DFT results

formula & symmetry & system & functional & result \\
\hline
HfN$_2$Zr & P-6m2, hexagonal & - & PET-MAD-S 1.6 (machine-learned potential) & elastic constant C44 148.5 GPa; Poisson's ratio (Hill average) 0.194; longitudinal speed of sound in a polycrystal 6.580 km/s; transverse speed of sound in a polycrystal 4.056 km/s; elastic Debye temperature 585.7 K \\
AlCNbTi & P-3m1, trigonal & point defect Ta$_\text{Nb}$, 1 out of 8 & DFT (r2SCAN) & lattice constant a 3.077 Å; lattice constant c 13.86 Å; mean distance from the doped site to its 3 nearest neighbours 2.164 Å; change in volume per atom -0.120 % \\
Au$_2$Cu$_9$Pt & P-3m1, trigonal & - & EAM (force field) & volume 13 Å³/atom \\
Br$_4$MgZn & C2/m, monoclinic & 2D sheet, 2-layer & DFT (LDA) & calculated smallest direct gap 3.302 eV \\